Relaxed structures from a DFT study of interstitial H in amorphous In-Mg oxide (In:Mg = 5:1)

They can include metastable forms and reference structures, such as a clean host or a free molecule. Learned potentials proposed many of the starting structures, and made any amorphous part.

A periodic cell (HIn50Mg10O85, charge -1), relaxed in r2SCAN:
146
Lattice="12.4123 0 0 0 12.4123 0 0 0 12.4123" pbc="T T T"
H 11.96 1.377 0.131
O 7.184 0.271 0.227
In 0.003 3.055 0.205
O 5.516 10.102 0.168
Mg 2.05 5.406 0.253
O 5.151 2.718 0.473
Mg 9.363 8.169 0.566
O 6.845 4.966 0.847
In 3.549 11.02 0.849
In 9.963 11.41 0.855
In 3.187 2.247 1.113
O 3.785 5.801 1.091
O 9.707 6.162 1.128
In 5.643 6.696 1.106
O 12.294 11.507 1.065
O 7.498 7.823 1.431
O 2.136 9.654 1.704
In 0.034 9.415 1.754
O 1.245 2.178 1.876
In 9.332 2.884 1.867
O 11.275 3.644 1.94
In 11.614 5.836 1.886
O 10.345 9.524 1.853
O 8.041 10.745 2.042
In 6.34 9.496 2.067
O 1.292 5.121 2.19
O 2.991 0.223 2.375
In 7.479 0.275 2.37
O 9.691 0.604 2.407
O 7.411 2.297 2.387
In 5.88 3.704 2.362
In 0.896 0.219 2.551
Mg 8.29 6.062 2.555
O 4.673 10.6 2.617
O 3.795 3.449 2.83
O 12.148 7.624 2.798
O 4.833 7.845 2.796
In 3.15 5.726 3.028
O 6.388 5.599 3.315
In 0.54 3.465 3.389
In 3.24 9.087 3.373
In 9.063 9.219 3.438
O 8.893 4.335 3.569
O 9.237 7.235 3.915
O 0.237 11.078 3.931
O 12.175 1.481 4.016
In 4.258 12.082 3.985
O 6.981 9.194 4.131
O 11.733 5.053 4.229
O 2.162 7.46 4.15
In 10.736 12.272 4.152
O 6.432 12.29 4.281
Mg 5.998 7.42 4.401
O 5.847 3.057 4.669
In 0.056 6.943 4.714
O 9.501 10.734 4.778
In 3.754 3.208 4.977
O 3.724 5.341 4.956
O 3.244 10.499 4.98
In 7.253 4.493 5.126
In 10.164 4.065 5.217
O 3.889 1.111 5.323
O 1.554 3.28 5.261
In 7.359 10.642 5.634
O 7.085 6.467 5.723
In 6.628 1.434 5.756
O 8.398 2.65 5.784
In 1.312 10.706 5.768
In 9.089 7.26 6.001
In 0.23 1.71 6.115
In 3.025 7.029 6.076
O 4.878 8.042 6.076
O 11.225 7.998 6.067
O 10.94 0.158 6.179
O 1.043 6.258 6.605
O 8.604 9.158 6.588
O 11.013 2.905 6.69
O 9.426 5.344 6.691
Mg 10.303 10.224 6.731
O 1.431 0.157 6.823
O 2.129 8.884 6.833
O 7.898 12.389 6.811
In 9.469 1.324 7.168
O 3.623 3.146 7.152
In 1.9 4.376 7.228
O 12.248 10.274 7.243
In 3.448 0.946 7.369
In 5.856 6.46 7.409
In 4.201 9.621 7.395
O 6.193 10.395 7.45
O 5.629 1.266 7.605
O 6.628 4.41 7.582
In 0.277 8.163 7.569
O 3.851 5.941 7.713
O 0.877 2.657 8.024
O 3.328 11.372 8.185
O 7.511 7.189 8.446
Mg 7.802 9.255 8.354
In 8.559 4.723 8.516
Mg 6.541 12.143 8.519
In 5.263 3.128 8.636
In 0.275 11.878 8.585
O 10.967 0.67 8.791
O 9.743 10.006 8.843
O 9.131 2.667 8.897
In 11.256 2.912 8.896
O 4.071 8.322 9.128
O 1.852 4.904 9.293
O 3.662 1.705 9.484
O 12.341 7.734 9.544
O 10.581 5.014 9.581
In 3.545 6.274 9.789
Mg 9.824 11.767 9.773
O 8.006 12.364 9.855
In 1.92 2.714 10.032
O 4.742 4.596 10.094
O 6.934 9.311 10.147
O 1.271 0.47 10.214
In 0.132 5.672 10.225
In 3.231 12.03 10.197
O 12.352 10.524 10.287
O 5.382 11.75 10.264
O 6.592 2.434 10.373
O 12.379 3.274 10.53
O 7.836 5.161 10.493
In 7.427 7.26 10.544
In 10.679 9.027 10.483
Mg 8.564 1.763 10.741
In 4.894 9.19 10.799
In 1.27 8.835 11.046
O 9.45 7.364 11.115
O 2.071 6.854 11.199
O 2.934 10.125 11.285
O 5.492 7.173 11.424
In 7.346 10.976 11.384
O 10.292 0.085 11.528
In 6.19 4.164 11.501
Mg 12.27 12.205 11.54
In 5.557 1.064 11.576
In 9.709 5.168 11.625
O 9.177 9.959 11.858
O 2.161 3.459 12.063
O 3.594 0.442 12.202
O 9.285 3.148 12.17
O 12.021 8.575 12.241
O 12.181 5.295 12.264

A periodic cell (HIn50Mg10O85, charge -1), relaxed in HSE06:
146
Lattice="12.4123 0 0 0 12.4123 0 0 0 12.4123" pbc="T T T"
H 11.98 1.364 0.115
In 0.032 3.037 0.199
Mg 2.053 5.397 0.238
O 5.508 10.081 0.177
O 7.118 0.228 0.279
O 5.126 2.724 0.465
Mg 9.339 8.166 0.573
O 6.804 4.951 0.821
In 3.562 11.014 0.846
In 9.976 11.377 0.872
In 3.178 2.227 1.119
O 3.766 5.853 1.113
O 9.716 6.137 1.111
O 12.325 11.479 1.097
In 5.656 6.69 1.151
O 7.513 7.822 1.481
In 0.05 9.378 1.715
O 2.147 9.657 1.709
In 9.335 2.879 1.847
In 11.634 5.811 1.844
O 1.244 2.156 1.892
O 11.269 3.632 1.908
O 10.363 9.503 1.858
In 6.35 9.504 2.079
O 8.053 10.74 2.068
O 1.29 5.077 2.204
In 5.883 3.686 2.333
O 2.998 0.219 2.378
In 7.495 0.271 2.391
O 9.697 0.587 2.413
O 7.427 2.297 2.38
In 0.913 0.198 2.569
Mg 8.322 6.08 2.578
O 4.687 10.614 2.613
O 3.815 3.431 2.821
O 12.182 7.583 2.756
O 4.879 7.881 2.808
In 3.126 5.69 3.028
O 6.401 5.587 3.289
In 0.516 3.438 3.389
In 3.255 9.082 3.357
In 9.066 9.236 3.44
O 8.908 4.34 3.583
O 9.238 7.263 3.929
O 12.167 1.474 4.031
O 0.244 11.114 3.977
In 4.256 12.076 3.987
O 2.183 7.454 4.134
O 11.732 5.028 4.232
O 6.998 9.22 4.157
In 10.75 12.265 4.156
O 6.433 12.309 4.292
Mg 6.029 7.447 4.411
O 5.841 3.052 4.675
In 0.082 6.912 4.679
O 9.496 10.749 4.774
O 3.705 5.322 4.941
O 3.217 10.497 4.94
In 3.748 3.194 4.968
In 7.245 4.491 5.067
In 10.158 4.103 5.248
O 3.872 1.1 5.322
O 1.547 3.254 5.252
O 7.105 6.446 5.715
In 7.375 10.653 5.651
In 6.628 1.447 5.766
O 8.377 2.682 5.8
In 1.324 10.706 5.788
In 9.113 7.284 6.006
O 11.268 7.939 6.032
In 0.223 1.699 6.12
In 3.037 7.028 6.056
O 4.888 8.04 6.091
O 10.912 0.148 6.187
O 1.075 6.246 6.572
O 8.648 9.178 6.614
O 11 2.896 6.682
O 9.461 5.386 6.731
O 2.139 8.878 6.841
Mg 10.291 10.337 6.756
O 7.902 12.407 6.822
O 1.417 0.152 6.851
O 3.603 3.146 7.138
In 9.464 1.347 7.153
In 1.877 4.362 7.202
O 12.242 10.267 7.24
In 3.45 0.94 7.363
In 5.868 6.454 7.396
In 4.224 9.599 7.436
In 0.275 8.152 7.541
O 6.207 10.404 7.451
O 5.626 1.284 7.602
O 6.614 4.425 7.62
O 3.865 5.949 7.686
O 0.849 2.666 8.014
O 3.375 11.371 8.176
O 7.486 7.221 8.444
Mg 7.798 9.278 8.361
In 8.544 4.735 8.506
Mg 6.534 12.166 8.536
In 5.228 3.143 8.623
In 0.253 11.871 8.598
O 10.958 0.683 8.787
O 9.127 2.693 8.874
In 11.25 2.907 8.9
O 9.732 10.057 8.886
O 4.08 8.306 9.153
O 1.807 4.908 9.261
O 3.626 1.708 9.45
O 12.336 7.724 9.513
O 10.566 5.006 9.622
In 3.486 6.261 9.726
Mg 9.809 11.82 9.802
O 7.997 0.01 9.9
In 1.897 2.7 10.02
O 4.688 4.609 10.076
O 6.908 9.333 10.149
O 1.282 0.441 10.207
In 0.111 5.676 10.225
In 3.25 12.024 10.191
O 12.391 10.493 10.266
O 5.391 11.806 10.274
O 6.537 2.472 10.378
O 12.373 3.26 10.526
O 7.809 5.175 10.473
In 7.435 7.285 10.53
In 10.672 9.059 10.499
Mg 8.478 1.873 10.664
In 4.889 9.129 10.845
In 1.28 8.826 10.999
O 9.441 7.376 11.116
O 2.086 6.862 11.171
O 2.947 10.113 11.276
In 7.327 10.986 11.389
In 6.123 4.21 11.478
O 5.558 7.171 11.478
In 5.558 1.075 11.602
In 9.648 5.163 11.614
Mg 12.319 12.15 11.563
O 10.37 12.401 11.556
O 9.136 9.946 11.884
O 2.166 3.431 12.057
O 3.594 0.429 12.204
O 9.25 3.149 12.154
O 12.039 8.587 12.205
O 12.273 5.29 12.266

A periodic cell (In50Mg10O85), relaxed in r2SCAN:
145
Lattice="12.4123 0 0 0 12.4123 0 0 0 12.4123" pbc="T T T"
O 7.181 0.333 0.2
Mg 2.057 5.452 0.239
O 5.509 10.115 0.154
In 12.396 3.227 0.251
O 5.081 2.757 0.46
Mg 9.36 8.211 0.553
O 6.85 4.955 0.827
In 3.546 11.058 0.822
In 9.955 11.483 0.836
O 12.232 11.655 0.962
In 3.117 2.239 1.096
O 3.765 5.839 1.109
O 9.719 6.182 1.127
In 5.659 6.689 1.146
O 7.517 7.848 1.456
O 1.075 2.105 1.69
O 2.08 9.743 1.683
In 12.4 9.476 1.75
O 10.32 9.582 1.845
In 9.272 2.914 1.914
O 11.237 3.642 1.95
In 11.602 5.858 1.926
O 8.018 10.775 2.021
In 6.321 9.518 2.068
O 1.257 5.06 2.187
In 5.797 3.7 2.324
O 2.967 0.3 2.363
In 7.445 0.297 2.359
O 9.66 0.653 2.428
O 7.352 2.32 2.424
In 0.886 0.176 2.535
Mg 8.297 6.093 2.561
O 4.645 10.641 2.586
O 3.693 3.433 2.828
O 12.136 7.659 2.794
O 4.831 7.894 2.788
In 3.103 5.704 3.032
O 6.348 5.611 3.261
In 3.2 9.095 3.326
In 0.504 3.422 3.391
In 9.044 9.23 3.439
O 8.889 4.36 3.604
O 9.223 7.247 3.942
O 0.189 11.04 3.876
O 12.239 1.454 4.009
In 4.24 12.111 3.97
O 2.135 7.452 4.122
O 6.963 9.219 4.13
In 10.716 12.288 4.146
O 11.697 5.062 4.218
O 6.41 12.315 4.285
Mg 5.977 7.445 4.408
O 5.782 3.048 4.651
In 0.004 6.96 4.716
O 9.495 10.743 4.784
O 3.728 5.344 4.946
O 3.201 10.512 4.913
In 3.69 3.215 5.005
In 7.194 4.484 5.04
O 3.807 1.12 5.306
O 1.482 3.312 5.31
In 10.143 4.117 5.304
In 7.354 10.679 5.625
O 7.049 6.422 5.715
In 1.304 10.731 5.733
In 6.626 1.466 5.76
O 8.357 2.746 5.872
In 9.024 7.251 6.036
In 2.981 7.018 6.052
O 4.855 8.006 6.084
O 11.181 8.02 6.072
O 10.94 0.224 6.151
In 0.188 1.735 6.15
O 0.998 6.264 6.622
O 8.553 9.157 6.57
Mg 10.278 10.148 6.722
O 7.898 0.025 6.799
O 1.407 0.179 6.814
O 11 2.935 6.759
O 9.475 5.396 6.825
O 2.131 8.892 6.806
In 9.484 1.341 7.21
O 3.533 3.126 7.179
O 12.234 10.282 7.192
In 1.835 4.385 7.325
In 3.431 0.926 7.356
In 5.782 6.432 7.406
In 4.218 9.595 7.394
O 6.19 10.42 7.439
In 0.277 8.187 7.526
O 5.597 1.272 7.587
O 6.529 4.393 7.587
O 3.734 5.907 7.711
O 3.345 11.345 8.129
O 0.801 2.668 8.186
Mg 7.75 9.276 8.338
O 7.427 7.218 8.408
In 8.455 4.58 8.461
Mg 6.552 12.171 8.505
In 0.257 11.842 8.552
In 5.191 3.11 8.654
O 10.953 0.621 8.797
O 9.707 10 8.809
O 9.154 2.649 8.973
In 11.275 2.83 9.115
O 4.125 8.271 9.116
O 1.746 4.843 9.421
O 3.672 1.704 9.507
O 12.335 7.879 9.522
O 10.842 4.84 9.811
In 3.496 6.264 9.784
Mg 9.82 11.74 9.82
O 8.007 12.353 9.848
O 1.371 0.326 10.111
In 1.87 2.586 10.107
O 4.732 4.632 10.082
In 3.3 11.974 10.149
O 6.928 9.306 10.162
In 0.177 5.931 10.284
O 12.203 10.618 10.32
O 5.411 11.786 10.255
O 6.591 2.46 10.373
O 7.879 5.152 10.433
In 7.431 7.249 10.494
In 10.636 9.057 10.459
In 4.902 9.111 10.828
Mg 8.591 1.68 10.876
O 12.252 2.228 10.923
O 9.451 7.369 11.103
In 1.219 8.983 11.073
O 2.038 6.941 11.18
O 2.964 10.106 11.268
Mg 12.187 0.092 11.407
In 7.303 11 11.376
In 6.188 4.197 11.475
O 5.533 7.136 11.458
O 10.196 0.284 11.564
In 5.527 1.111 11.561
In 9.679 5.17 11.642
O 9.197 10.043 11.818
O 2.123 3.504 12.032
O 3.569 0.46 12.173
O 9.291 3.17 12.229
O 11.995 8.579 12.246
O 12.258 5.33 12.273

A periodic cell (HIn50Mg10O85, charge +1), relaxed in r2SCAN:
146
Lattice="12.4123 0 0 0 12.4123 0 0 0 12.4123" pbc="T T T"
In 11.455 2.423 0.076
Mg 2.16 5.251 0.212
O 5.551 10.11 0.158
O 7.175 0.315 0.306
O 5.031 2.806 0.468
Mg 9.416 7.951 0.76
In 3.592 11.018 0.806
O 6.938 4.792 0.912
In 10.124 11.431 0.927
In 2.976 2.207 0.998
O 12.386 11.327 1.058
O 3.806 5.772 1.167
O 9.579 5.904 1.216
In 5.7 6.618 1.318
O 0.827 1.872 1.373
O 7.556 7.82 1.558
O 2.157 9.624 1.607
In 8.879 3.607 1.688
In 0.054 9.257 1.715
In 11.608 5.634 1.8
O 10.344 9.427 1.778
O 11.02 3.458 1.882
O 1.24 4.905 2.049
O 8.062 10.736 2.01
In 6.348 9.538 2.093
O 2.954 0.319 2.368
In 7.648 0.33 2.409
O 7.401 2.353 2.393
In 5.711 3.624 2.386
O 9.819 0.378 2.514
In 0.909 0.063 2.555
O 4.662 10.662 2.57
O 12.139 7.45 2.67
O 3.585 3.34 2.789
Mg 8.238 6.252 2.766
O 4.883 7.975 2.805
In 2.976 5.639 3.027
In 0.418 3.255 3.171
O 6.248 5.665 3.277
In 3.216 9.104 3.316
In 9.069 9.345 3.438
O 8.707 4.535 3.668
In 4.284 12.115 3.941
O 12.322 1.357 3.996
O 9.331 7.368 3.952
O 0.23 10.978 3.97
O 11.669 4.964 4.067
O 2.095 7.467 4.061
O 6.998 9.266 4.183
In 10.802 12.223 4.277
O 6.483 12.319 4.266
Mg 5.95 7.541 4.46
O 5.745 3.084 4.599
In 12.325 6.888 4.646
In 3.633 3.161 4.938
O 3.629 5.315 4.929
O 3.235 10.518 4.904
O 9.544 10.718 4.914
O 1.468 3.289 5.155
In 10.075 4.121 5.164
In 7.086 4.535 5.171
O 3.98 1.089 5.344
In 6.563 1.463 5.727
O 7.034 6.518 5.739
In 7.387 10.691 5.704
O 8.311 2.736 5.784
In 1.358 10.709 5.774
In 2.966 7.066 5.975
In 9.046 7.303 6.007
O 11.206 8.03 6.048
In 0.249 1.762 6.115
O 4.843 8.055 6.115
O 10.967 0.306 6.281
O 0.974 6.27 6.51
O 11.003 2.995 6.609
O 9.451 5.406 6.707
O 8.559 9.153 6.676
O 7.905 0.063 6.837
O 1.449 0.185 6.836
Mg 10.304 10.118 6.822
O 2.175 8.894 6.858
In 9.437 1.461 7.147
O 3.561 3.14 7.103
In 1.904 4.435 7.184
O 12.272 10.284 7.237
In 3.464 0.936 7.367
O 6.512 4.468 7.519
In 5.75 6.53 7.459
In 0.294 8.152 7.497
In 4.248 9.613 7.466
O 6.223 10.439 7.536
O 5.638 1.318 7.62
O 3.687 5.934 7.633
O 0.811 2.754 8.013
O 3.319 11.341 8.199
In 8.407 4.878 8.443
Mg 7.805 9.276 8.436
O 7.49 7.134 8.507
Mg 6.644 12.254 8.544
In 5.173 3.154 8.625
In 0.408 11.788 8.605
In 11.304 3.422 8.712
O 9.214 2.849 8.81
O 9.781 10.019 8.882
O 11.071 0.572 8.987
O 4.304 8.166 9.132
O 1.673 4.897 9.296
O 3.591 1.747 9.425
O 10.71 5.269 9.492
O 0.034 7.882 9.508
H 11.38 1.168 9.712
In 3.4 6.226 9.694
O 8.14 0.135 9.912
O 4.801 4.756 9.979
Mg 9.874 11.73 10.046
In 1.755 2.635 10.065
O 1.378 0.38 10.233
In 3.393 12.062 10.177
In 0.19 5.947 10.322
O 6.998 9.32 10.259
O 12.402 10.515 10.339
O 5.522 11.927 10.279
O 6.523 2.572 10.377
Mg 8.452 2.035 10.514
O 12.081 2.701 10.527
O 7.898 5.163 10.509
In 10.728 9.041 10.505
In 7.469 7.259 10.615
In 4.957 9.008 10.91
In 1.343 8.884 11.068
O 2.077 6.834 11.231
O 3.048 10.086 11.215
O 9.463 7.464 11.257
In 7.317 11.085 11.411
In 6.075 4.303 11.517
In 9.812 5.236 11.502
O 5.642 7.08 11.632
O 9.406 10.468 11.62
Mg 0.17 12.023 11.621
In 5.597 1.177 11.675
O 10.81 0.469 11.843
O 2.315 3.472 11.877
O 9.386 3.165 12.031
O 11.906 5.243 12.125
O 3.619 0.427 12.189
O 12.073 8.462 12.184

A periodic cell (HIn50Mg10O85, charge +1), relaxed in HSE06:
146
Lattice="12.4123 0 0 0 12.4123 0 0 0 12.4123" pbc="T T T"
In 11.456 2.412 0.08
Mg 2.173 5.246 0.213
O 5.547 10.105 0.163
O 7.15 0.288 0.322
O 5.025 2.798 0.462
Mg 9.387 7.94 0.773
In 3.588 11.015 0.806
O 6.918 4.789 0.889
In 10.136 11.422 0.933
In 2.972 2.199 0.998
O 12.387 11.317 1.072
O 3.79 5.81 1.186
O 9.577 5.895 1.218
In 5.7 6.612 1.329
O 0.828 1.877 1.388
O 7.541 7.818 1.579
O 2.153 9.63 1.62
In 8.884 3.634 1.675
In 0.056 9.238 1.681
In 11.613 5.638 1.79
O 10.342 9.413 1.77
O 11.021 3.47 1.863
O 8.056 10.732 2.024
O 1.236 4.898 2.056
In 6.345 9.546 2.1
O 2.943 0.315 2.366
In 7.656 0.333 2.412
O 7.422 2.361 2.364
In 5.716 3.606 2.366
O 9.816 0.329 2.54
In 0.904 0.068 2.561
O 4.66 10.668 2.562
O 12.15 7.445 2.666
O 3.601 3.336 2.779
Mg 8.237 6.26 2.778
O 4.905 7.987 2.821
In 2.968 5.622 3.031
In 0.401 3.254 3.168
O 6.251 5.633 3.257
In 3.22 9.099 3.305
In 9.068 9.367 3.436
O 8.723 4.542 3.672
In 4.275 12.112 3.934
O 12.311 1.37 3.994
O 9.307 7.396 3.953
O 0.235 11.021 4.003
O 11.667 4.973 4.073
O 2.114 7.46 4.062
O 7.005 9.299 4.201
In 10.815 12.213 4.297
O 6.476 12.342 4.258
Mg 5.967 7.582 4.476
O 5.739 3.073 4.592
In 12.355 6.884 4.638
In 3.628 3.154 4.929
O 3.611 5.303 4.926
O 3.21 10.521 4.865
O 9.562 10.703 4.935
O 1.466 3.282 5.149
In 7.079 4.527 5.122
In 10.077 4.155 5.182
O 3.953 1.083 5.335
In 6.555 1.469 5.725
O 7.033 6.496 5.717
In 7.409 10.697 5.724
O 8.293 2.755 5.78
In 1.371 10.725 5.783
In 2.983 7.065 5.972
In 9.044 7.302 5.995
O 11.23 8.006 6.046
In 0.242 1.775 6.114
O 4.853 8.055 6.138
O 10.959 0.354 6.276
O 1.004 6.271 6.502
O 10.996 3.018 6.611
O 9.441 5.426 6.723
O 8.563 9.134 6.689
O 7.897 0.083 6.826
O 2.188 8.896 6.85
Mg 10.317 10.062 6.83
O 1.436 0.192 6.854
In 9.422 1.489 7.116
O 3.555 3.144 7.093
In 1.905 4.431 7.182
O 12.281 10.283 7.233
In 3.46 0.936 7.359
In 5.76 6.501 7.432
O 6.506 4.458 7.53
In 0.318 8.151 7.485
In 4.26 9.598 7.507
O 6.234 10.438 7.539
O 5.629 1.327 7.61
O 3.709 5.948 7.634
O 0.797 2.77 8.01
O 3.355 11.349 8.194
In 8.39 4.858 8.431
Mg 7.791 9.27 8.441
O 7.446 7.138 8.511
Mg 6.632 12.263 8.544
In 5.155 3.151 8.622
In 0.392 11.788 8.608
In 11.301 3.409 8.724
O 9.213 2.845 8.797
O 9.784 9.996 8.892
O 11.071 0.557 9.015
O 4.246 8.193 9.179
O 1.685 4.899 9.287
O 3.567 1.746 9.404
O 10.741 5.253 9.502
O 0.049 7.876 9.488
H 11.383 1.146 9.737
In 3.407 6.218 9.686
O 8.133 0.134 9.918
O 4.795 4.744 9.988
Mg 9.856 11.714 10.03
In 1.749 2.629 10.069
O 1.379 0.364 10.232
In 3.394 12.064 10.175
In 0.207 5.947 10.312
O 6.989 9.321 10.268
O 12.407 10.505 10.326
O 5.519 11.947 10.285
O 6.517 2.565 10.381
Mg 8.448 2.041 10.499
O 12.087 2.696 10.536
O 7.915 5.168 10.49
In 10.732 9.043 10.518
In 7.469 7.258 10.607
In 4.957 8.996 10.936
In 1.357 8.877 11.028
O 2.085 6.828 11.214
O 3.043 10.089 11.225
O 9.451 7.473 11.266
In 7.311 11.088 11.405
In 6.085 4.293 11.502
In 9.824 5.243 11.489
O 5.665 7.086 11.646
O 9.407 10.486 11.622
Mg 0.167 12.002 11.62
In 5.6 1.172 11.688
O 10.828 0.471 11.88
O 2.309 3.462 11.88
O 9.394 3.178 12.023
O 11.9 5.292 12.119
O 3.623 0.419 12.191
O 12.1 8.48 12.156

A periodic cell (HIn50Mg10O85, charge +1), relaxed in r2SCAN:
146
Lattice="12.4123 0 0 0 12.4123 0 0 0 12.4123" pbc="T T T"
Mg 2.135 5.251 0.213
O 5.55 10.1 0.157
O 7.133 0.311 0.311
In 11.409 2.343 0.253
O 5.026 2.793 0.466
Mg 9.43 7.929 0.759
In 3.615 11.021 0.802
O 6.936 4.779 0.916
In 10.144 11.405 0.925
In 2.981 2.202 1.003
O 12.409 11.326 1.07
O 3.8 5.771 1.151
O 9.586 5.889 1.216
In 5.698 6.617 1.311
O 0.831 1.874 1.402
O 7.564 7.813 1.553
O 2.179 9.642 1.623
In 8.855 3.638 1.706
In 0.081 9.248 1.703
In 11.615 5.626 1.815
O 10.36 9.41 1.766
O 11.001 3.467 1.964
O 8.078 10.737 2.003
O 1.249 4.903 2.069
In 6.357 9.536 2.088
O 2.991 0.328 2.345
In 7.656 0.329 2.392
O 7.406 2.352 2.415
In 5.707 3.612 2.393
O 9.845 0.392 2.477
In 0.956 0.05 2.572
O 4.683 10.672 2.578
O 12.158 7.445 2.663
O 3.588 3.347 2.799
Mg 8.237 6.26 2.781
O 4.885 7.974 2.801
In 2.998 5.653 3.025
In 0.444 3.276 3.219
O 6.245 5.66 3.272
In 3.231 9.12 3.335
In 9.081 9.342 3.43
O 8.705 4.547 3.691
O 9.351 7.37 3.942
In 4.309 12.13 3.947
O 12.37 1.365 3.994
O 0.27 10.983 3.983
O 11.672 4.973 4.092
O 2.108 7.47 4.064
O 7.009 9.259 4.173
In 10.831 12.222 4.24
O 6.496 12.329 4.276
Mg 5.955 7.532 4.454
O 5.759 3.06 4.621
In 12.341 6.894 4.648
O 3.658 5.327 4.926
O 3.259 10.53 4.922
O 9.547 10.733 4.885
In 3.647 3.178 4.959
O 1.475 3.325 5.201
In 10.077 4.098 5.186
In 7.088 4.53 5.181
O 3.836 1.097 5.306
In 6.671 1.467 5.732
O 7.053 6.52 5.735
In 7.406 10.68 5.697
O 8.371 2.734 5.826
In 1.386 10.74 5.819
In 2.969 7.064 5.982
In 9.074 7.298 6
O 11.223 8.043 6.034
In 0.283 1.756 6.11
O 4.853 8.049 6.102
O 11.031 0.265 6.229
O 0.983 6.279 6.528
O 11.033 2.96 6.602
O 9.484 5.412 6.723
O 8.588 9.149 6.665
O 7.945 0.04 6.846
Mg 10.319 10.144 6.8
O 1.452 0.203 6.892
O 2.193 8.899 6.864
O 3.558 3.144 7.128
In 9.525 1.364 7.234
In 1.896 4.442 7.211
O 12.278 10.301 7.247
In 3.489 0.932 7.352
In 4.275 9.613 7.443
O 6.507 4.48 7.504
In 5.757 6.546 7.456
In 0.302 8.184 7.492
O 6.255 10.425 7.528
O 5.659 1.318 7.577
O 3.691 5.936 7.641
O 0.809 2.754 8.077
O 3.403 11.353 8.162
In 8.397 4.885 8.434
Mg 7.834 9.285 8.431
O 7.507 7.124 8.511
Mg 6.639 12.245 8.535
In 5.195 3.152 8.61
In 0.21 11.927 8.58
In 11.267 3.333 8.7
O 9.171 2.898 8.816
O 10.94 0.729 8.907
O 9.78 10.063 8.87
O 4.343 8.161 9.116
O 1.698 4.878 9.334
O 3.646 1.726 9.431
O 10.781 5.192 9.526
O 0.024 7.895 9.498
In 3.424 6.234 9.703
O 8.119 0.159 9.923
In 1.839 2.645 10.049
O 4.801 4.742 9.982
Mg 9.897 11.828 10.022
In 3.36 12.037 10.144
O 1.354 0.423 10.208
H 11.762 1.711 10.307
In 0.206 5.968 10.321
O 7.025 9.318 10.261
O 12.375 10.556 10.313
O 5.51 11.9 10.27
O 6.517 2.575 10.373
Mg 8.445 2.059 10.503
O 7.92 5.16 10.523
In 10.715 9.086 10.495
O 12.058 2.601 10.622
In 7.489 7.257 10.62
In 4.976 9.019 10.892
In 1.335 8.906 11.02
O 2.081 6.853 11.219
O 3.046 10.084 11.194
O 9.49 7.464 11.251
In 7.327 11.1 11.397
In 6.076 4.3 11.518
In 9.842 5.216 11.503
In 5.569 1.167 11.641
O 5.651 7.077 11.624
O 9.415 10.51 11.599
Mg 0.208 12.007 11.627
O 10.852 0.466 11.864
O 2.291 3.462 11.883
O 9.41 3.147 12.065
O 11.945 5.223 12.136
O 3.589 0.418 12.158
O 12.087 8.491 12.165
